Simulation summary

DFT (LDA) run on tetragonal scandium manganese silicide (ScMnSi) (space group #129) finished: total magnetic moment per atom = 0.68 μB per atom
rVV10 run on rhombohedral silver ruthenium bromide (Ag2RuBr6) (space group #148), two-dimensional crystal, 2 layers finished: total magnetic moment per atom = 0.22 μB per atom
DFT-PBEsol run on Fe3Pt2Ni (space group C2/m) finished: total magnetic moment per atom = 1.61 μB per atom
DFT-PBEsol run on monoclinic ordered Hf0.5Ti0.5VO4 (space group #6) finished: total magnetic moment per atom = 0.17 μB per atom
SOGGA run on tetragonal ruthenium niobium oxide (RuNbO4) (space group #109) finished: total magnetic moment per atom = 0.11 μB per atom
DFT-HSE06 run on CuGeO3 (space group P21/c), (010) surface, 13.5 Å film (remark: doubtful: two programs disagree under PBEsol) finished: total magnetic moment per atom = 0.20 μB per atom
DFT-r2SCAN run on Hf2PtAu intermetallic, (001) thin film, about 13 Å thick (on the ordered crystal's own axes), with Ti for the outermost Hf finished: total magnetic moment per atom = 0.17 μB per atom
HSE06+D3(BJ) run on monoclinic VPt4S3Se7 (space group #8) finished: total magnetic moment per atom = 0.12 μB per atom